Compound & Space group & System & Functional & Remark & Electron band mass [mₑ] \\
\hline
ordered Hf0.5Zr0.25Ti0.25O2 & P-42m & (001) biaxial strain, ε = -1% & DFT-LDA & - & 1.92 \\
ordered W0.5Mo0.5S0.5Se1.5 & P3m1 & +3% [1-100]/[11-20] shear strain & GGA-PBE & doubtful & 0.55 \\
BaSrTi2O6 & Pm & +2.25% uniaxial strain along [010] & GGA-PBEsol & doubtful: the cells may differ in a second way, such as a distortion that only some of them made, so their differences needn't come from the stated change & 0.58 \\
GeS2 & Ibam & (001) biaxial strain, ε = +2.4% & rVV10 & - & 0.64 \\
ordered ScTa0.5Nb0.5O4 & I-4 & - & vdW-DF2 & - & 2.50 \\
GeSi3 & P3m1 & at 1 GPa & revPBE & - & 0.29 \\
Ba4PbZr5O15 & Cmmm & - & GGA-PBE & - & 0.55 \\
LaBiAl2O6 & P42/mcm & -2% biaxial strain in the (001) plane & r²SCAN & - & 0.45 \\
ordered Mg0.5Cd0.25Hg0.25Te & Cm & - & GGA-PBE & - & 0.10 \\
GeBi2Sb2Te7 & P3m1 & - & DFT-LDA & doubtful: the gap is so narrow that the bands may be inverted & 0.11 \\
PbZrO3 & P4mm & (001) biaxial strain, ε = -1% & rev-vdW-DF2 & - & 0.32 \\
ordered Hf0.25Ti0.75O2 & Cm & - & GGA-PBE & - & 0.77 \\